Calculated properties

[MACE-MPA-0 (machine-learned potential)] LaRu2AsSi [I4mm]: E_f = -0.86 eV atom⁻¹